Computed values

Ag₂AlMgSc₄ (R3̄m), under uniaxial strain of +0.75% in the [112̄0] direction by PET-OMat-S (machine-learned potential) => strain energy per atom 0.258 meV atom⁻¹, tension-positive uniaxial stress 0.542 GPa
LaSc2ZnN (P4/mmm) by r²SCAN => theoretical bandgap 0.00 eV
corundum-type In₂O₃ (R3̄c) by GW (G0W0 from PBEsol) => theoretical smallest valence-to-conduction band gap at the same k-point 2.390 eV; vs lab value: In2O3 (Ia-3): band gap 2.61 eV
Cd4MgHgSe4Te2 (Pmm2), at 3 GPa by HSE => unit cell dimension a 4.361 Å, b-axis length 4.365 Å, lattice parameter c 18.27 Å, calculated density 5.948 g/cm^3, mean NN distance 2.632 Å